{"compound": "α-cristobalite SiO2(101) slab terminated by 4.9 single Si–OH groups per nm² of surface", "system": "etch step (*O)3SiF + CF2(g) → (*O)2SiF-CF2-*O (CF2 inserting into the Si-O back bond), simulation box with 1.63 nm² in-plane area", "method": "r2SCAN+rVV10", "remark": "so low a frequency is only rough", "ν_imag(TS) (lower bound) [cm⁻¹]": 162}